Simulation summary

* ordered Mg$_{0.2}$Hg$_{0.2}$Zn$_{0.6}$Te (space group R3m, no. 160): DFT-PBEsol elastic constant C13 28.51 GPa, elastic constant C33 81.39 GPa, elastic constant C44 15.24 GPa, Poisson's ratio (Hill average) 0.322, longitudinal speed of sound in a polycrystal 3.436 km/s, transverse speed of sound in a polycrystal 1.760 km/s
* MnCo$_2$Al$_3$ (space group P4/mmm, no. 123): DFT-r2SCAN (remark: doubtful) elastic constant C13 84.85 GPa, elastic constant C33 211.1 GPa, elastic constant C44 144.8 GPa, largest spin moment on one atom 2.852 μB, Poisson's ratio (Hill average) 0.178, longitudinal speed of sound in a polycrystal 6.695 km/s